Computed values

When the surface reaction CCHCHCHCO(ads) + O(ads) → CCHCCHCO(ads) + OH(ads) on Co(0001) is calculated with harmonic transition-state theory on optB88-vdW//rev-vdW-DF2 (remark: the same calculation in rev-vdW-DF2 missed its lab check on barriers), the log10(kf/s⁻¹) at 200 °C, per site at unit coverages is -0.9, the log10(kf/s⁻¹) at 300 °C, per site at unit coverages is 1.6, the log10(kf/s⁻¹) at 400 °C, per site at unit coverages is 3.4 and the log10(k_rev/s⁻¹) at 300 °C, per site at unit coverages is 4.4. When the gas-phase dipolar dissociation e⁻ + TeH → Te⁺ + H⁻ + e⁻ is calculated with CCSD(T)//ωB97X-D3(BJ) (remark: not checked against measurements), the reaction threshold energy from thermochemistry at 0 K is 10.83 eV. We ran ωB97M-V//ωB97X-D3(BJ) on the product complex of the gas-phase protolysis Al(N(CH3)2)3 + HCOOH → Al(N(CH3)2)2(HCOO) + HN(CH3)2 (singlet state) (remark: not checked against measurements) and found that its ΔH(298 K) relative to separated reactants is -210.2 kJ/mol. When HfCl4 adsorbed on a full inhibitor layer of 1,2-ethanedithiol (bound by ethanedithiol → C2H4* + 2 S* + H2; 2.0 per nm²), less one molecule per cell, on clean (110) surface of tungsten (slab cell with a surface area of 1.48 nm²) is calculated with r2SCAN+rVV10, the nearest-neighbour distance from the molecule's Hf to inhibitor S is 2.69 Å, the shortest chlorine–tungsten distance, from the molecule to the surface is 2.50 Å, the shortest hafnium–tungsten distance, from the molecule to the surface is 2.76 Å, the z-position of the precursor Hf relative to the top heavy atom of the undisturbed layer is 0.6 Å and the net Bader charge on the adsorbed molecule is -0.48 e.